{"compound": "TlBa2TaO6", "space_group": "Fm-3m, cubic", "method": "r²SCAN+rVV10", "calculated density [g cm⁻³]": 8.47, "formation energy ΔE_cp relative to the most competing phases [meV per atom]": -40, "cohesive energy (E_coh) [eV per atom]": 5.97}
{"compound": "rock-salt LiCl", "space_group": "Fm-3m", "method": "DD-RSH-CAM", "computed DD-RSH-CAM direct–fundamental gap difference E_g,dir − E_g [eV]": 0.00}
{"compound": "Ca2PBr", "space_group": "R-3m, rhombohedral", "method": "r²SCAN", "net spin moment [μB/atom]": 0.00}
{"compound": "GdNpO4", "space_group": "P4/mmm, tetragonal", "method": "r²SCAN", "remark": "the magnetic order is undecided", "max. atomic moment [μ_B]": 6.87, "saturation magnetic polarisation J_s [T]": 1.36, "energy change from FM to the most stable non-FM ordering [meV per magnetic atom]": 0.0}
{"compound": "Zr(HPO3)2", "space_group": "P-3m1, trigonal", "method": "r²SCAN+rVV10", "computed smallest direct gap [eV]": 4.85}
{"compound": "TlLuS2", "space_group": "R-3m, rhombohedral", "method": "HSE", "computed bandgap [eV]": 1.72}
{"compound": "Pb2HgO2Cl2", "space_group": "C2/m, monoclinic", "system": "(001) surface plane", "method": "r²SCAN+rVV10", "electron affinity at the semilocal level [eV]": 3.46, "ionization potential (semilocal DFT) [eV]": 6.01}
{"compound": "ZnGaAsI", "space_group": "P63/mmc", "method": "HSE06+D3", "atomic volume [Å³ per atom]": 26.3}